Computed values

* lanthanum antimonide (LaSb) (F4̄3m): DFT (PBEsol) ΔE (vs. Pm3̄m phase) 410.7 meV/atom
* C6H9BrN2Se2 (C2/c), on the lattice of C6H9BrN2S2: HSE06+D3 (remark: doubtful) hole effective mass mh* harmonically averaged over directions 3.084 m0
* ordered GaTe₀.₅Se₀.₅ (P3̄m1), P3̄m1-ordered, unlike-pair fraction 17%: PBEsol+D3 (remark: doubtful: it includes the strain energy of another functional's geometry) total energy with respect to the P63mc-ordered phase 4.920 meV/atom
* Y₃ScGa₂Se₆ (yttrium scandium gallium selenide) (Cm), under biaxial strain of +1.6% in the (100) plane: OFR2 density of states N(E) averaged over approximately EF ± 0.4 eV 0.481 states/eV per atom
* SnGeSSe (Pm): HSE06 hybrid DFT electron band mass 0.29 m0
* L12 NbCo₃: r2SCAN meta-GGA cell volume per atom 11.7 Å³/atom
* Cs2Rb2NiPdSe4 (Pmm2): r2SCAN meta-GGA cell volume per atom 30.5 Å³/atom
* chromium(III) oxychloride (CrOCl), two-dimensional structure, uniaxial strain εyy = +1%, y in-plane and ⊥ shortest lattice vector: HSE06 hybrid DFT ionization potential 7.73 eV
* Co₂AlInO₈ (cobalt aluminum indium oxide) (P1̄), spin-restricted: r2SCAN meta-GGA cell volume per atom 9.5 Å³/atom
* ZrNi₇ intermetallic (P6̄m2): GAM ΔHf -0.10 eV/atom
* Ni₆AgAl₂ intermetallic (Fmmm): PBEsol+DMFT max. long-lived d moment (PM state) 0.162 μ_B, maximum equal-time d-shell moment 1.001 μ_B, quasiparticle mass enhancement 1.625
* AlGa₂N₃ (aluminum gallium nitride) (P3̄m1): rev-vdW-DF2 cell volume per atom 15.6 Å³/atom